- 4H-carborundum, pair made of Ti on the Si site and an O interstitial, 4H polytype, charge +1, spin 1/2, on the quasi-cubic site of Si, about Cs symmetry, nucleus: Si with 4 C at 1.87 to 1.91 Å, 4.75 Å from the atom with the most spin: hybrid DFT (HSE06) (remark: the isotropic part lacks core polarization) isotropic ²⁹Si hyperfine coupling a -16.4 MHz, axial ²⁹Si hyperfine coupling b (A∥ = a + 2b) -3.25 MHz
- alpha-quartz silicon(IV) oxide (space group P3_221, No. 154), pair made of Zr on the Si site and a K interstitial, charge 0, spin 1/2, about C1 symmetry, nucleus: Si with 4 O at 1.58 to 1.63 Å, 3.23 Å from the atom with the most spin: DD-PBE0 on HSE06 geometries (remark: this charge is never the stable one; the isotropic part lacks core polarization) isotropic ²⁹Si hyperfine coupling a -3.64 MHz, axial ²⁹Si hyperfine coupling b (A∥ = a + 2b) -0.56 MHz
- zinc-blende SiGe (space group F-43m), P on Ge's site next to Sb on Si's site, an ordered alloy, charge +1, spin 1/2, about C3v symmetry, nucleus: Si with 4 Ge at 2.38 to 2.40 Å, 6.44 Å from the atom with the most spin, mean of 3 alike: r2SCAN on HSE06 geometries (remark: rough, as it's sensitive to the k-mesh; the isotropic part lacks core polarization) isotropic ²⁹Si hyperfine coupling a -16.6 MHz, axial ²⁹Si hyperfine coupling b (A∥ = a + 2b) -1.23 MHz
- diamond cubic elemental silicon (space group Fd-3m, No. 227), pair made of an Au substitutional and a vanadium interstitial, charge +1, spin 1/2, about C2v symmetry, nucleus: Si with 4 Si at 2.36 to 2.37 Å, 7.07 Å from the atom with the most spin, mean of 2 alike: PBEsol on HSE06 geometries (remark: the ground state is unsure; may be spin-contaminated; the isotropic part lacks core polarization) isotropic ²⁹Si hyperfine coupling a 17.0 MHz, axial ²⁹Si hyperfine coupling b (A∥ = a + 2b) 2.95 MHz
- Si2N2O (space group Cmc21), Bi on Si's site, charge -2, spin 1/2, about C1 symmetry, nucleus: Si with 1 O at 1.63 Å and 3 N at 1.64 to 1.79 Å, 2.95 Å from the atom with the most spin: DD-PBE0 on HSE06 geometries (remark: this charge is never the stable one; the isotropic part lacks core polarization) isotropic ²⁹Si hyperfine coupling a 3.94 MHz, axial ²⁹Si hyperfine coupling b (A∥ = a + 2b) 0.22 MHz
- β-Si3N4 (space group P63/m), C on Si's site next to Mg on Si's site, charge -1, spin 1/2, about C1 symmetry, nucleus: Si with 4 N at 1.68 to 1.75 Å, 3.25 Å from the atom with the most spin: hybrid DFT (HSE06) (remark: the isotropic part lacks core polarization) isotropic ²⁹Si hyperfine coupling a 12.5 MHz, axial ²⁹Si hyperfine coupling b (A∥ = a + 2b) -0.65 MHz
- zircon-type hafnium(IV) silicate, pair made of La on the Hf site and a H interstitial, charge +1, spin 1/2, about C1 symmetry, nucleus: Si with 4 O at 1.61 to 1.66 Å, 2.83 Å from the atom with the most spin: DD-PBE0 on HSE06 geometries (remark: the defect's images may have set the spin's place; the isotropic part lacks core polarization) isotropic ²⁹Si hyperfine coupling a 13.2 MHz, axial ²⁹Si hyperfine coupling b (A∥ = a + 2b) -0.56 MHz